DFT results

crystal, symmetry, case, theory, surface energy γ [J/m2]
CaCdPb, P-62m, (30-31) surface, DFT-r2SCAN, 0.70